Simulation summary

Crystal & Space group & Theory & Result \\
\hline
Al$_{11}$O$_{15}$N & P1, #1 & DFT-r2SCAN & density 3.69 g/cm³; energy above competing phases 53 meV/atom; cohesive energy 6.35 eV/atom \\
Cr3Si-type V$_3$Pt & - & DFT-r2SCAN & density 10.48 g/cm³; energy above competing phases -22 meV/atom; cohesive energy 5.42 eV/atom; states at Fermi level 1.03 per eV per atom \\